Computed values

When MnSb₄O₆Cl₂ (space group P2₁2₁2₁) is calculated with r2SCAN+U, the V_zz at the Mn nucleus is -4.61 ×10²¹ V/m², the η of the EFG at Mn is 0.87, the magnitude of the Mn quadrupole coupling constant is 36.8 MHz and the highest NQR transition frequency for Mn is 9.95 MHz. We ran r2SCAN+rVV10 on La₅GeTe₄ (space group I4/m) and found that its V_zz at the Ge nucleus is 4.04 ×10²¹ V/m², its η of the EFG at Ge is 0.00, its magnitude of the Ge quadrupole coupling constant is 19.2 MHz, its highest NQR transition frequency for Ge is 3.19 MHz, its V_zz at the Te nucleus is 3.06 ×10²¹ V/m² and its η of the EFG at Te is 0.00. When C₅H₃AgBrNO₃S (space group C2/c) is calculated with r2SCAN+rVV10, the V_zz at the Ag nucleus is 14.1 ×10²¹ V/m², the η of the EFG at Ag is 0.94, the V_zz at the N nucleus is -7.19 ×10²¹ V/m², the η of the EFG at N is 0.21, the magnitude of the N quadrupole coupling constant is 3.55 MHz and the highest NQR transition frequency for N is 2.85 MHz. We ran r2SCAN on CaYPdAu (space group Amm2) and found that its V_zz at the Pd nucleus is 6.01 ×10²¹ V/m², its η of the EFG at Pd is 0.54, its magnitude of the Pd quadrupole coupling constant is 95.9 MHz and its highest NQR transition frequency for Pd is 27.4 MHz.